Computed values

Crystal & Symmetry & System & Theory & Remark & Result \\
\hline
Al4Sb3As & P-43m & Br on As's site, an ordered alloy & r²SCAN+rVV10 & - & number of singly occupied orbitals in the +2 charge state 0.0; number of singly occupied orbitals in the +1 charge state 1; m_loc(Br), q = +1, PAW-sphere projection 0.00 μB \\
rhombohedral BaTiO3 & R3m, No. 160 & As replacing O & r²SCAN & - & number of singly occupied orbitals in the +7 charge state 0.0 \\
stibnite Sb2S3 & Pnma, No. 62 & vanadium replacing Sb, on the 4c site with 5 S neighbours at a mean 2.70 Å & r²SCAN+rVV10 & - & number of singly occupied orbitals in the +2 charge state 0.0; number of singly occupied orbitals in the +1 charge state 1; number of singly occupied orbitals in the 0 charge state 2; number of singly occupied orbitals in the -1 charge state 3; number of singly occupied orbitals in the -3 charge state 3; number of singly occupied orbitals in the -4 charge state 2 \\
rhombohedral YOF & R-3m, No. 166 & Ag replacing Y & r²SCAN & a lower state may be missing; the spin is unsure & number of singly occupied orbitals in the -4 charge state 0.0 \\
rhombohedral LaAlO3 & - & Pd replacing Al & r²SCAN & the spin is unsure & number of singly occupied orbitals in the +1 charge state 0.0; number of singly occupied orbitals in the 0 charge state 1; number of singly occupied orbitals in the -1 charge state 2; number of singly occupied orbitals in the -3 charge state 0.0; m_loc(Pd), q = 0, PAW-sphere projection 0.61 μB; m_loc(Pd), q = -1, PAW-sphere projection 1.34 μB \\
cubic perovskite SrTiO3 & - & Mo interstitial & r²SCAN & the spin is unsure; a lower state may be missing & number of singly occupied orbitals in the +4 charge state 2 \\
luzonite Ga3AlAs4 & P-43m, No. 215 & Ni replacing Ga, an ordered alloy & r²SCAN & - & number of singly occupied orbitals in the 0 charge state 3; number of singly occupied orbitals in the -1 charge state 2; number of singly occupied orbitals in the -2 charge state 1; m_loc(Ni), q = 0, PAW-sphere projection 1.30 μB; m_loc(Ni), q = -1, PAW-sphere projection 1.21 μB; m_loc(Ni), q = -2, PAW-sphere projection 0.75 μB \\
In3AlAs4 & P-43m, No. 215 & Re replacing Al, an ordered alloy & r²SCAN+rVV10 & the spin is unsure & number of singly occupied orbitals in the +2 charge state 2; number of singly occupied orbitals in the +1 charge state 1; number of singly occupied orbitals in the 0 charge state 0.0; m_loc(Re), q = +2, PAW-sphere projection 1.34 μB; m_loc(Re), q = +1, PAW-sphere projection 0.69 μB \\
zinc-blende ZnS & - & Ti replacing Zn & r²SCAN & the spin is unsure & number of singly occupied orbitals in the +2 charge state 0.0; number of singly occupied orbitals in the +1 charge state 1; number of singly occupied orbitals in the 0 charge state 2; m_loc(Ti), q = +1, PAW-sphere projection 0.89 μB; m_loc(Ti), q = 0, PAW-sphere projection 1.58 μB \\
LiNbO3-type LiTaO3 & - & vanadium replacing Ta & r²SCAN & - & number of singly occupied orbitals in the +4 charge state 0.0; number of singly occupied orbitals in the +3 charge state 1; number of singly occupied orbitals in the +2 charge state 0.0; number of singly occupied orbitals in the 0 charge state 0.0; number of singly occupied orbitals in the -1 charge state 1; number of singly occupied orbitals in the -2 charge state 2 \\
InAl3As4 & P-43m, No. 215 & Cr replacing Al, an ordered alloy & r²SCAN & - & number of singly occupied orbitals in the +1 charge state 2; number of singly occupied orbitals in the 0 charge state 3; number of singly occupied orbitals in the -1 charge state 4; number of singly occupied orbitals in the -2 charge state 5; m_loc(Cr), q = +1, PAW-sphere projection 2.62 μB; m_loc(Cr), q = 0, PAW-sphere projection 3.00 μB \\
MgAl2O4 spinel & Fd-3m & Ag on Mg's site & r²SCAN & the spin is unsure & number of singly occupied orbitals in the +2 charge state 3; number of singly occupied orbitals in the 0 charge state 1; number of singly occupied orbitals in the -1 charge state 0.0; m_loc(Ag), q = +2, PAW-sphere projection 0.76 μB; m_loc(Ag), q = 0, PAW-sphere projection 0.45 μB \\